DFT results

Rb2(O2)Br (No. 12) by r2SCAN+rVV10 => Pugh's ductility index (B/G) 2.82, longitudinal acoustic velocity 2.91 km/s, vt 1.43 km/s, average acoustic velocity 1.60 km/s, Debye temperature (ΘD) 157 K, minimum phonon thermal conductivity 0.35 W/m·K
ordered Zr0.5Ti0.5 (No. 38) by r2SCAN => imaginary part of the interband dielectric function at 0.5 eV 91, imaginary part of the interband dielectric function at 0.75 eV 69, imaginary part of the interband dielectric function at 1 eV 55, imaginary part of the interband dielectric function at 1.25 eV 43, imaginary part of the interband dielectric function at 1.5 eV 34, imaginary part of the interband dielectric function at 2 eV 26
cesium vanadium iodide Cs2VI5 (No. 42) by r2SCAN+U+rVV10 => nearest-neighbour V–I distance 2.58 Å, nearest-neighbour Cs–I distance 3.90 Å
manganese fluoride Mn2F7 (No. 12) by r2SCAN+U => E above hull 30 meV/atom, ρ 3.37 g/cm3
yttrium hafnium nitride YHf2N3 (No. 71) by r2SCAN => imaginary part of the interband dielectric function at 0.5 eV 40, imaginary part of the interband dielectric function at 0.75 eV 12, imaginary part of the interband dielectric function at 1 eV 4.2, imaginary part of the interband dielectric function at 1.25 eV 2.0, imaginary part of the interband dielectric function at 1.5 eV 1.1, imaginary part of the interband dielectric function at 2 eV 0.53
Na2UO3(IO3)4 (No. 5) by r2SCAN => n(U 6d) per atom summed over filled states 1.7, occupied U 6d band center relative to the valence band maximum -3.19 eV, n(U 5f) per atom summed over filled states 2.6, occupied U 5f band center relative to the valence band maximum -1.55 eV, n(I 5p) per atom summed over filled states 2.2, occupied I 5p band center relative to the valence band maximum -4.81 eV
SrMn2AsP (No. 107) by r2SCAN shifted to the HSE06 gap => ordinary index no at 589 nm (E ⊥ c) 3.65, index of refraction along c at a wavelength of 589 nm 3.85
C14H21NO4 (P-1) by r2SCAN+rVV10 shifted to the HSE06 gap => n (λ = 589 nm, E at 53° to c) 1.54, n (λ = 589 nm, E at 37° to c) 1.79, refractive index n at 40° from [010] (λ = 589 nm) 2.06
LaMnO3 (R-3c) by r2SCAN+U => unscreened plasma energy of the conduction electrons 2.97 eV, energy of the lowest-lying plasmon 1.99 eV, above-plasmon transparency window width 0.00 eV, localized surface plasmon resonance quality factor −ε1/ε2 at 633 nm 0.07, fraction of incident sunlight absorbed by an opaque specimen 73 %, visible light transmittance of a 10 nm film 92 %
strontium lanthanum gallium sulfide SrLaGaS4 (No. 11) by r2SCAN with spin–orbit coupling => r2SCAN band gap with spin-orbit coupling 1.95 eV
titanium tantalum silicide TiTa2Si6 (No. 21) by r2SCAN => worst-axis resistivity scaling figure of merit ρ0 × λ 24.6 ×10⁻¹⁶ Ω m²
calcium zirconium oxide CaZr4O9 (No. 12) by r2SCAN => elastic stiffness constant C46 -12.6 GPa
potassium lutetium selenide KLu5Se8 (No. 12) by r2SCAN+rVV10 shifted to the HSE06 gap => calculated offset of the absorption onset above the band gap 0.41 eV, direct absorption onset at α = 10 μm⁻¹ 3.44 eV, 589 nm absorption coefficient due to k-conserving transitions 0.00 per μm, theoretical maximum power conversion efficiency of a 0.5 μm thick solar cell from direct absorption 6.0 %
Nb-Rh-Ir compound Nb5Rh4Ir (No. 123) by r2SCAN (remark: metallic, and in good metals electrons carry most of the heat) => Pugh's ductility index (B/G) 2.81, longitudinal acoustic velocity 5.64 km/s, vt 2.77 km/s, average acoustic velocity 3.11 km/s, Debye temperature (ΘD) 370 K, minimum phonon thermal conductivity 0.99 W/m·K
Y4As3S (No. 139) by r2SCAN => Drude plasma frequency 3.82 eV, √⟨v_F²⟩ 8.09 ×10⁵ m/s, resistivity–mean free path product (ρλ) 27.3 ×10⁻¹⁶ Ω m², minimum plasma frequency 3.70 eV, ωp,max 3.88 eV, ρ0λ along the best axis 26.2 ×10⁻¹⁶ Ω m²
barium calcium iridium oxide Ba3CaIrO6 (No. 167) by r2SCAN => average volume of barium atoms by Bader partitioning 23.3 Å^3, average volume of calcium atoms by Bader partitioning 12.1 Å^3, average volume of iridium atoms by Bader partitioning 12.2 Å^3, average volume of oxygen atoms by Bader partitioning 14.0 Å^3
FrK2Cu3P2 (R-3m) by r2SCAN with spin–orbit coupling => energy separation of the spin-split valence bands 0.00 meV, α (VB spin splitting) 0.00 eV Å, CB spin splitting 0.00 meV, spin-splitting coefficient α for conduction electrons 0.00 eV Å
chromium niobium sulfide CrNbS5 (No. 11) by r2SCAN+rVV10 => N(EF) 0.25 per eV per atom
Y2Ti2Si2C (No. 139) by r2SCAN => d(log moment)/d(log volume) 1.47, hydrostatic bulk modulus 109 GPa
CrCo3Ni4 (I4/mmm) by r2SCAN => N(EF) 0.76 per eV per atom
PdPtCuSn (F-43m) by r2SCAN => optical reflectivity R at 450 nm 34 %, optical reflectivity R at 550 nm 53 %, optical reflectivity R at 633 nm 60 %, optical reflectivity R at 650 nm 61 %
Fe5O2F8 (P21) by r2SCAN+U shifted to the HSE06 gap => calculated offset of the absorption onset above the band gap 0.25 eV, direct absorption onset at α = 10 μm⁻¹ 2.89 eV, 589 nm absorption coefficient due to k-conserving transitions 0.47 per μm, theoretical maximum power conversion efficiency of a 0.5 μm thick solar cell from direct absorption 12.8 %
zirconium tantalum arsenide ZrTaAs (No. 62) by r2SCAN => density of states at the Fermi energy including spin-orbit interaction 0.42 per eV per atom
tantalum telluride TaTe5 (No. 63) by r2SCAN+rVV10 => abs. cross section per particle volume (small sphere in water, 400–700 nm) 15 μm²/μm³, abs. cross section per particle volume (small sphere in water, 700–1350 nm) 5.9 μm²/μm³
Ta5W4Pt (P4/mmm) by r2SCAN => n(Ta 5d) per atom summed over filled states 3.9, centroid of the occupied Ta 5d PDOS (EF = 0) -2.53 eV, n(W 5d) per atom summed over filled states 5.0, centroid of the occupied W 5d PDOS (EF = 0) -2.23 eV, n(Pt 5d) per atom summed over filled states 8.8, centroid of the occupied Pt 5d PDOS (EF = 0) -4.57 eV
HfCo4Al8 (I4/mmm) by r2SCAN => E_f -0.44 eV atom⁻¹
tin sulfide SnS2 (No. 194) by r2SCAN+rVV10 => atomic volume 25.8 Å³/atom
AuCu3-type ThSn3 by r2SCAN (remark: metallic, and in good metals electrons carry most of the heat) => Pugh's ductility index (B/G) 2.59, longitudinal acoustic velocity 3.51 km/s, vt 1.77 km/s, average acoustic velocity 1.98 km/s, Debye temperature (ΘD) 198 K, minimum phonon thermal conductivity 0.44 W/m·K
NaCu2F6 (C2/m) by r2SCAN => nearest-neighbour Cu–F distance 1.89 Å, nearest-neighbour Na–F distance 2.30 Å
PuH2I3 (P-1) by r2SCAN+rVV10 => electron effective mass in a direction tilted 4 degrees from the a axis 3.0 m_e, effective electron mass at 23° to the [101] direction 28 m_e
ordered In1.5Ga0.5O3 (No. 148) by r2SCAN => bulk modulus B 178 GPa
Ti-Mo-Bi compound Ti4MoBi (No. 12) by r2SCAN => main component Vzz of the EFG tensor at Mo 18.2 ×10²¹ V/m², (Vxx − Vyy)/Vzz at the Mo site 0.11, magnitude of e²qQ/h at the Mo site 9.70 MHz, highest Mo NQR frequency 2.90 MHz, main component Vzz of the EFG tensor at Bi 17.8 ×10²¹ V/m², (Vxx − Vyy)/Vzz at the Bi site 0.54